Compound	Space group	System	Theory	Computed lowest direct bandgap [eV]
RhPoAt	C2/m, No. 12	freestanding sheet, 1L	N12-SX	1.706